Calculated properties

Mn + Xe system (two neutral atoms in free space), lowest-energy electronic state found
functional: scalar-relativistic r2SCAN
HOMO energy at 1.3 Å: -4.34 eV
HOMO energy at 1.4 Å: -3.54 eV
HOMO energy at 1.5 Å: -3.03 eV
HOMO energy at 1.6 Å: -2.69 eV
HOMO energy at 1.8 Å: -3.24 eV
HOMO energy at 2 Å: -3.54 eV

F + Co system (two neutral atoms in free space), lowest-energy electronic state found
functional: scalar-relativistic r2SCAN
HOMO energy at 0.9 Å: -4.59 eV
HOMO energy at 1 Å: -4.73 eV
HOMO energy at 1.1 Å: -4.88 eV
HOMO energy at 1.2 Å: -4.96 eV
HOMO energy at 1.3 Å: -4.58 eV
HOMO energy at 1.4 Å: -4.67 eV

Cs + Hf system (two neutral atoms in free space), lowest-energy electronic state found
functional: scalar-relativistic r2SCAN
HOMO energy at 2.6 Å: -2.55 eV
HOMO energy at 2.8 Å: -2.42 eV
HOMO energy at 3 Å: -2.29 eV

Rb + Y system (two neutral atoms in free space), lowest-energy electronic state found
functional: scalar-relativistic r2SCAN
HOMO energy at 0.7 Å: -3.47 eV
HOMO energy at 0.8 Å: -3.41 eV
HOMO energy at 0.9 Å: -3.19 eV
HOMO energy at 1 Å: -3.42 eV
HOMO energy at 1.1 Å: -3.44 eV
HOMO energy at 1.2 Å: -3.73 eV

Cr + Xe system (two neutral atoms in free space), lowest-energy electronic state found
functional: scalar-relativistic r2SCAN
HOMO energy at 0.7 Å: -3.66 eV
HOMO energy at 0.8 Å: -4.99 eV
HOMO energy at 0.9 Å: -5.13 eV
HOMO energy at 1 Å: -4.49 eV
HOMO energy at 1.1 Å: -4.10 eV
HOMO energy at 1.2 Å: -4.37 eV

Cd + Re system (two neutral atoms in free space), lowest-energy electronic state found
functional: scalar-relativistic r2SCAN
HOMO energy at 2.6 Å: -4.11 eV
HOMO energy at 2.8 Å: -4.21 eV

an isolated pair of neutral N and O atoms, lowest electronic state found
functional: scalar-relativistic r2SCAN
HOMO energy at 0.6 Å: -2.32 eV
HOMO energy at 0.7 Å: -2.27 eV
HOMO energy at 0.8 Å: -1.00 eV
HOMO energy at 0.9 Å: -1.82 eV
HOMO energy at 1 Å: -3.18 eV

an isolated pair of neutral Tc and Hg atoms, lowest electronic state found
functional: scalar-relativistic r2SCAN
HOMO energy at 1.5 Å: -3.97 eV
HOMO energy at 1.6 Å: -3.79 eV
HOMO energy at 1.8 Å: -3.70 eV
HOMO energy at 2 Å: -4.03 eV
HOMO energy at 2.2 Å: -3.91 eV
HOMO energy at 2.4 Å: -3.75 eV

Si + Ir system (two neutral atoms in free space), lowest-energy electronic state found
functional: scalar-relativistic r2SCAN
HOMO energy at 2 Å: -5.21 eV

B + Pd system (two neutral atoms in free space), lowest-energy electronic state found
functional: scalar-relativistic r2SCAN
HOMO energy at 0.4 Å: -3.61 eV
HOMO energy at 0.45 Å: -3.70 eV
HOMO energy at 0.5 Å: -3.77 eV
HOMO energy at 0.6 Å: -3.85 eV
HOMO energy at 0.7 Å: -3.54 eV
HOMO energy at 0.8 Å: -3.84 eV

O + Zn system (two neutral atoms in free space), lowest-energy electronic state found
functional: scalar-relativistic r2SCAN
HOMO energy at 0.9 Å: -6.85 eV
HOMO energy at 1 Å: -7.09 eV
HOMO energy at 1.1 Å: -7.34 eV
HOMO energy at 1.2 Å: -7.18 eV
HOMO energy at 1.3 Å: -6.91 eV
HOMO energy at 1.4 Å: -6.65 eV

Mg + In system (two neutral atoms in free space), lowest-energy electronic state found
functional: scalar-relativistic r2SCAN
HOMO energy at 0.5 Å: -5.85 eV
HOMO energy at 0.6 Å: -5.57 eV
HOMO energy at 0.7 Å: -5.82 eV
HOMO energy at 0.8 Å: -5.90 eV
HOMO energy at 0.9 Å: -5.22 eV
HOMO energy at 1 Å: -5.17 eV

B + Lu system (two neutral atoms in free space), lowest-energy electronic state found
functional: scalar-relativistic r2SCAN
HOMO energy at 1 Å: -4.42 eV
HOMO energy at 1.1 Å: -4.52 eV
HOMO energy at 1.2 Å: -4.50 eV
HOMO energy at 1.3 Å: -4.29 eV
HOMO energy at 1.4 Å: -3.96 eV
HOMO energy at 1.5 Å: -3.61 eV

Mn + Os system (two neutral atoms in free space), lowest-energy electronic state found
functional: scalar-relativistic r2SCAN
HOMO energy at 0.3 Å: -5.59 eV
HOMO energy at 0.35 Å: -7.07 eV
HOMO energy at 0.4 Å: -4.19 eV
HOMO energy at 0.45 Å: -4.19 eV
HOMO energy at 0.5 Å: -3.93 eV
HOMO energy at 0.6 Å: -3.51 eV

Ne + P system (two neutral atoms in free space), lowest-energy electronic state found
functional: scalar-relativistic r2SCAN
HOMO energy at 0.1 Å: -2.56 eV
HOMO energy at 0.125 Å: -2.73 eV
HOMO energy at 0.15 Å: -2.99 eV
HOMO energy at 0.2 Å: -3.60 eV
HOMO energy at 0.25 Å: -4.10 eV
HOMO energy at 0.3 Å: -4.39 eV

Cd + Os system (two neutral atoms in free space), lowest-energy electronic state found
functional: scalar-relativistic r2SCAN
HOMO energy at 2.6 Å: -4.35 eV

K + Sn system (two neutral atoms in free space), lowest-energy electronic state found
functional: scalar-relativistic r2SCAN
HOMO energy at 0.6 Å: -3.00 eV
HOMO energy at 0.7 Å: -3.66 eV
HOMO energy at 0.8 Å: -3.10 eV
HOMO energy at 0.9 Å: -2.50 eV
HOMO energy at 1 Å: -3.36 eV
HOMO energy at 1.1 Å: -3.28 eV

free pair of neutral iridium atoms, lowest-energy electronic state found
functional: scalar-relativistic r2SCAN
HOMO energy at 1 Å: -4.79 eV
HOMO energy at 1.1 Å: -4.52 eV
HOMO energy at 1.2 Å: -4.36 eV
HOMO energy at 1.3 Å: -4.41 eV
HOMO energy at 1.4 Å: -4.48 eV
HOMO energy at 1.5 Å: -4.56 eV

Lu + Hf system (two neutral atoms in free space), lowest-energy electronic state found
functional: scalar-relativistic r2SCAN
HOMO energy at 1.5 Å: -2.69 eV
HOMO energy at 1.6 Å: -2.77 eV
HOMO energy at 1.8 Å: -2.52 eV
HOMO energy at 2 Å: -2.82 eV
HOMO energy at 2.2 Å: -3.46 eV
HOMO energy at 2.4 Å: -3.63 eV

Ti + Ba system (two neutral atoms in free space), lowest-energy electronic state found
functional: scalar-relativistic r2SCAN
HOMO energy at 0.3 Å: -5.67 eV
HOMO energy at 0.35 Å: -5.34 eV
HOMO energy at 0.4 Å: -5.26 eV
HOMO energy at 0.45 Å: -3.62 eV
HOMO energy at 0.5 Å: -2.81 eV
HOMO energy at 0.6 Å: -3.77 eV

an isolated pair of neutral Co and Hg atoms, lowest electronic state found
functional: scalar-relativistic r2SCAN
HOMO energy at 0.35 Å: -1.80 eV
HOMO energy at 0.4 Å: -2.34 eV
HOMO energy at 0.45 Å: -3.00 eV
HOMO energy at 0.5 Å: -4.57 eV
HOMO energy at 0.6 Å: -5.54 eV
HOMO energy at 0.7 Å: -5.12 eV

Sc + Cr system (two neutral atoms in free space), lowest-energy electronic state found
functional: scalar-relativistic r2SCAN
HOMO energy at 0.5 Å: -2.57 eV
HOMO energy at 0.6 Å: -2.86 eV
HOMO energy at 0.7 Å: -3.03 eV
HOMO energy at 0.8 Å: -3.38 eV
HOMO energy at 0.9 Å: -5.45 eV
HOMO energy at 1 Å: -4.35 eV

an isolated pair of neutral Mn and Ge atoms, lowest electronic state found
functional: scalar-relativistic r2SCAN
HOMO energy at 0.25 Å: -4.76 eV
HOMO energy at 0.3 Å: -3.40 eV
HOMO energy at 0.35 Å: -3.63 eV
HOMO energy at 0.4 Å: -5.10 eV
HOMO energy at 0.45 Å: -5.26 eV
HOMO energy at 0.5 Å: -5.25 eV

Sn + Sb system (two neutral atoms in free space), lowest-energy electronic state found
functional: scalar-relativistic r2SCAN
HOMO energy at 0.35 Å: -6.38 eV
HOMO energy at 0.4 Å: -6.52 eV
HOMO energy at 0.45 Å: -6.09 eV
HOMO energy at 0.5 Å: -4.04 eV
HOMO energy at 0.6 Å: -4.30 eV
HOMO energy at 0.7 Å: -2.97 eV